Crystal & Space group & System & Functional & Theoretical largest spacing between adjacent energy levels near the Fermi level [eV] & Theoretical electronic gap between occupied and empty levels [eV] \\
\hline
Zr$_{2}$La$_{2}$O$_{5}$Te$_{2}$ & I4/mmm, No. 139 & neutral oxygen vacancy (4-fold site), 33-atom supercell & HSE06 & 1.339 & 1.339 \\